DFT results

Q: What does r²SCAN give for an In atom (bonded to 5 O; 2.67 Å from the defect) at interstitial H (charge -1; as a hydroxyl; nearest metals Zn at 2.4 Å, In at 2.7 Å, In at 2.8 Å, Ga at 2.9 Å and In at 3.1 Å) in amorphous In-Ga-Zn oxide (In:Ga:Zn = 2:2:1) (remark: not checked against measurements; a learned potential made the glass; metals trap two of the electrons, and in HSE06 such forms are almost never as stable as charge +1; without the cell's charged background, about 0.2 eV higher per unit of positive charge; with the core hole its sign may differ)?
A: The initial-state ΔBE(In 1s) vs. the In mean in the defect-free film is 0.21 eV and the initial-state ΔBE(In 1s) vs. the same atom without the defect is -0.10 eV.

Q: What does RPBE on rescaled rev-vdW-DF2 geometries give for substitutional Ag at a lattice site 1.9 Å below the ferromagnetic Co(0001) surface (remark: the same calculation in rev-vdW-DF2 missed its lab check on pure metals)?
A: The substitution energy of Ag for Co relative to solid Ag and ferromagnetic bulk Co is 1.73 eV and the energy change on moving the impurity to this site from an equivalent site 4.0 Å below the surface is 0.14 eV.

Task: estimate the HSE06 on r²SCAN+rVV10 geometries result for h-BN-like GaN with 8.33% Gd substitution on the cation sublattice, layers constrained to be planar (wz (0001) in-plane lattice, ε∥ = 0%, 1 SQS, Ga44Gd4N48) (remark: not checked against measurements; 4f levels left out).
Answer: VBM relative to the wurtzite film's VBM (anion-aligned) 0.25 eV and anion-aligned CBM shift from the wurtzite film 0.11 eV

Q: What does scalar-relativistic r²SCAN give for the As + Ru system (two neutral atoms in free space) (interaction energy as a fraction of the bare internuclear repulsion, lowest state identified) (remark: not checked against measurements)?
A: The Coulomb screening function at an internuclear distance of 1.3 Å is 0.00236, the Coulomb screening function at an internuclear distance of 1.4 Å is 0.00149, the Coulomb screening function at an internuclear distance of 1.5 Å is 0.000887, the Coulomb screening function at an internuclear distance of 1.6 Å is 0.000466, the Coulomb screening function at an internuclear distance of 1.8 Å is -2.24e-05 and the Coulomb screening function at an internuclear distance of 2 Å is -0.000228.

Q: What does r²SCAN give for Ni_Hf in monoclinic hafnium(IV) oxide (P21/c, No. 14) (total magnetization (μB): 1 for q = -1, 2 for q = -2) (remark: the spin is unsure; the host also self-traps holes; such energies were too low in their lab check)?
A: The vertical emission energy for radiative hole capture at charge state -2 is 0.29 eV and the vertical excitation energy from the VBM to the defect level, initial charge state -1 is 2.28 eV.

Q: What does HISS give for N on O's site in amorphous In-Ga-Zn oxide (In:Ga:Zn = 10:1:1) (at an O site originally bonded to Ga at 1.84 Å, Ga at 1.86 Å, Zn at 1.94 Å, Fermi level at the conduction band minimum, against ½N2 and ½O2) (remark: a learned potential made the glass; not checked against measurements, and a related check on crystals missed; one site in one model; includes a lasting rearrangement of the glass)?
A: The charged-state formation energy (q = +1) is 4.76 eV and the charged-state formation energy (q = -1) is 3.97 eV.

Q: What does HSE06 on r²SCAN geometries give for an O atom (bonded to 2 Ga and 1 Zn; 3.00 Å from the defect) at an O vacancy (charge +2; the missing O was bonded to 1 Ga and 2 Zn; nearest metals Zn at 1.9 Å, Ga at 2.1 Å, Zn at 2.6 Å, Zn at 2.8 Å and Zn at 3.3 Å) in InGaZnO4 with an amorphous structure (remark: such values missed their lab check; a learned potential made the glass)?
A: The ¹⁷O quadrupolar coupling constant C_Q is 5.46 MHz.

Q: What does DD-r²SCAN give for Ti_i in gallium mononitride (GaN) (most favourable atomic arrangement for each defect charge) (remark: not checked against measurements)?
A: The lowest principal value of the elastic dipole tensor for q = +2, EF = E_VBM (positive = expansive) is 10.5 eV, the intermediate principal value of the elastic dipole tensor (positive = expansive) for charge state +2, Fermi level at the VBM is 22.7 eV and the highest principal component of the elastic dipole tensor, P_max (charge state +2, Fermi level at the valence band maximum, positive for expansion of the host) is 22.7 eV.